DFT results

Formula  Space group  Case  Theory  Remark  Result
Ti6InBi  Amm2  neutral titanium-on-indium antisite, 32-atom supercell  r²SCAN+SOC  -  mean density of states in a window of roughly ±0.4 eV centred on E_F 1.171 states/eV per atom
Ti2Nb3Ge3  P63/mcm  Mo substituting for Ti, 1 in 8  GGA-PBEsol  -  mean density of states in a window of roughly ±0.4 eV centred on E_F 0.858 states/eV per atom
L12 AuCu3  -  substitutional gallium impurity at the copper site, 1 in every 24 substituted  HSE  doubtful  mean density of states in a window of roughly ±0.4 eV centred on E_F 0.236 states/eV per atom
Sc2Ru3Co  R-3m  -  GGA-PBEsol  -  mean density of states in a window of roughly ±0.4 eV centred on E_F 1.053 states/eV per atom; near-E_F spin polarization -14.29 %; maximum local spin moment 0.574 μ_B
L12 Mn3Ge  Pm-3m  substitutional cobalt impurity at the germanium site, 1 in every 8 substituted  r²SCAN  -  mean density of states in a window of roughly ±0.4 eV centred on E_F 0.768 states/eV per atom; near-E_F spin polarization -42.72 %; net spin magnetic moment per cell 79.49 μ_B; maximum local spin moment 3.323 μ_B
HfTiNi2Ge4  P4mm  neutral Ni-on-Hf antisite, 32-atom cell  GGA-PBEsol  -  mean density of states in a window of roughly ±0.4 eV centred on E_F 0.622 states/eV per atom
TaNbCo  Fmmm  -  DFT-LDA  -  mean density of states in a window of roughly ±0.4 eV centred on E_F 0.985 states/eV per atom
Fe5Sn  P2/m  -  DFT-LDA  -  mean density of states in a window of roughly ±0.4 eV centred on E_F 1.028 states/eV per atom; near-E_F spin polarization -18.98 %; maximum local spin moment 2.299 μ_B
V6Mo5Ir  Immm  -  rMS-RPBEl  -  mean density of states in a window of roughly ±0.4 eV centred on E_F 0.576 states/eV per atom
AuCu3-type ScGa3  -  substitutional tin impurity at the gallium site, 1 in every 24 substituted  DFT-LDA  doubtful  mean density of states in a window of roughly ±0.4 eV centred on E_F 0.349 states/eV per atom
copper aluminate  Fd-3m  neutral oxygen vacancy, 28-atom supercell  GGA-PBEsol  -  mean density of states in a window of roughly ±0.4 eV centred on E_F 0.454 states/eV per atom; near-E_F spin polarization -61.29 %; net spin magnetic moment per cell 2 μ_B; maximum local spin moment 0.446 μ_B
SrLaGa2  P-1  substitutional indium impurity at the gallium site (8-fold site), 1 in every 16 substituted  GGA-PBEsol  -  mean density of states in a window of roughly ±0.4 eV centred on E_F 0.833 states/eV per atom
ZrCu5Al7  C2  neutral aluminum-on-copper antisite (next to 6 Al and 4 Cu), 26-atom supercell  HSE  -  mean density of states in a window of roughly ±0.4 eV centred on E_F 0.223 states/eV per atom
RuCu3Zn4  P4/mmm  neutral ruthenium vacancy, 32-atom supercell  r²SCAN+SOC  -  mean density of states in a window of roughly ±0.4 eV centred on E_F 0.352 states/eV per atom
molybdenum diphosphide  Cmc2_1  substitutional ruthenium impurity at the molybdenum site, 1 in every 12 substituted  GGA-PBEsol  -  mean density of states in a window of roughly ±0.4 eV centred on E_F 0.189 states/eV per atom
ZrZn3  Pm-3m  substitutional scandium impurity at the zirconium site, 1 in every 8 substituted  optB88-vdW  -  mean density of states in a window of roughly ±0.4 eV centred on E_F 0.667 states/eV per atom
ZrTi4Pt3Si8  Pm  -  r²SCAN+rVV10  -  mean density of states in a window of roughly ±0.4 eV centred on E_F 0.490 states/eV per atom
HfZrIr2W2  Imm2  -  r²SCAN+D3(BJ)  -  mean density of states in a window of roughly ±0.4 eV centred on E_F 0.792 states/eV per atom
SrIrZnSn  R3m  Sb substituting for Sn, 1 in 8  HSE03  -  mean density of states in a window of roughly ±0.4 eV centred on E_F 0.330 states/eV per atom
MgPtPd2  P4/mmm  substitutional lithium impurity at the palladium site, 1 in every 16 substituted  GGA-PBEsol  -  mean density of states in a window of roughly ±0.4 eV centred on E_F 0.758 states/eV per atom
Nb6FeSn2  P31m  substitutional gallium impurity at the tin site, 1 in every 6 substituted  HISS  -  mean density of states in a window of roughly ±0.4 eV centred on E_F 0.389 states/eV per atom
NbPt9Zn2  P4/mmm  neutral platinum vacancy (site 4 of 4), 24-atom supercell  r²SCAN  -  mean density of states in a window of roughly ±0.4 eV centred on E_F 0.611 states/eV per atom
Pd2AuSi4  R-3m  -  vdW-DF3-opt2  -  mean density of states in a window of roughly ±0.4 eV centred on E_F 0.310 states/eV per atom
AgTeF6  P-31c  substitutional selenium impurity at the tellurium site, 1 in every 4 substituted  vdW-DF2  -  mean density of states in a window of roughly ±0.4 eV centred on E_F 0.196 states/eV per atom
NbW3S2Se6  Imm2  substitutional aluminum impurity at the tungsten site (next to 6 Se), 1 in every 6 substituted  SG4  -  mean density of states in a window of roughly ±0.4 eV centred on E_F 0.528 states/eV per atom
Hf2Nb2CN3  P4/mmm  -  MS-B86bl  -  mean density of states in a window of roughly ±0.4 eV centred on E_F 0.403 states/eV per atom
orthorhombic platinum silicide  -  substitutional sodium impurity at the silicon site, 1 in every 16 substituted  rev-vdW-DF2  -  mean density of states in a window of roughly ±0.4 eV centred on E_F 0.231 states/eV per atom
Mg9In2Al  P4/mmm  neutral magnesium-on-indium antisite, 48-atom supercell  r²SCAN+rVV10+SOC  -  mean density of states in a window of roughly ±0.4 eV centred on E_F 0.379 states/eV per atom
MgPt2Al  P4/mmm  neutral Al vacancy, 32-atom cell  GGA-PBEsol  -  mean density of states in a window of roughly ±0.4 eV centred on E_F 0.220 states/eV per atom
Pd8Ag  C2/m  -  GGA-PBEsol  -  mean density of states in a window of roughly ±0.4 eV centred on E_F 1.617 states/eV per atom
L12 Ni3Sn  -  -  GGA-PBEsol  -  mean density of states in a window of roughly ±0.4 eV centred on E_F 0.837 states/eV per atom
Cu6GaSn  P-6m2  -  r²SCAN  -  mean density of states in a window of roughly ±0.4 eV centred on E_F 0.279 states/eV per atom